Computed values

a Si dangling bond (backed by three C) near the interface of SiO2 on 4H-SiC(1-100), 0.4 Å into the 4H-SiC from interface 2
functional: DFT-HSE06
remark: one site in one model; shallow levels aren't counted; a nearby site is lower; a lower state of another sort isn't counted
stable charge state q at E<sub>F</sub> = E<sub>V</sub> (4H-SiC): 1 e
lowest-formation-energy charge state at the 4H-SiC conduction band minimum: -1 e